Crystal	Symmetry	Case	Functional	Result
Mo-Be compound MoBe$_{3}$	P6$_{3}$/mmc, #194	-	DFT (r2SCAN)	ρ$_{calc}$ 5.23 g/cm3; energy above the lowest-energy combination of other phases 187 meV per atom; cohesive energy E$_{c}$ 4.34 eV per atom; DOS(E$_{F}$) 0.53 per eV per atom
IrPt$_{3}$Si$_{2}$ (iridium platinum silicide)	P-4m2, #115	(210) face	DFT (PBEsol)	work function 5.15 eV